First-principles data

Within r²SCAN+rVV10, diamond(100)-(2×1), with one H on each dimer atom, after replacing 4.0 H per nm² by F (1.01 nm² cell) (remark: from a provisional projection) is found to have an average F–C ICOHP of added F bonded to 1 C of -11.34 eV and a mean ICOBI per F–C bond, added F with 1 C neighbours of 0.84.